[HSE06+BSE] monoclinic Al2 Mg2 N4 Sr1 (Cm, monoclinic): reflectance R at λ = 589 nm = 16.28 %, RI at 589 nm = 2.353
[PBEsol] cubic As1 Pt1 Sb1 (P213, cubic): reflectance R at λ = 589 nm = 56.35 %, RI at 589 nm = 5.471, k at 589 nm = 2.875, RI at 193 nm = 1.409, k at 193 nm = 2.397
[GAM] tetragonal ordered Mg0.125Zn0.875O (I-4m2, tetragonal), aluminum incorporated on the zinc sublattice (site 2 of 2), 1 of 14 replaced: reflectance R at λ = 589 nm = 5.061 %, RI at 589 nm = 1.580, k at 589 nm = 0.025, RI at 193 nm = 1.956, k at 193 nm = 0.597
[optB88-vdW] cubic ordered W0.25Mo0.75 (Fm-3m, cubic): reflectance R at λ = 589 nm = 58.30 %, RI at 589 nm = 4.607, k at 589 nm = 3.571, RI at 193 nm = 0.785, k at 193 nm = 3.000